Calculated properties

[the filling of voids (r2SCAN)] GeSi7 (P-43m, no. 215), element: Li: lithium atoms accommodated per host formula unit = 4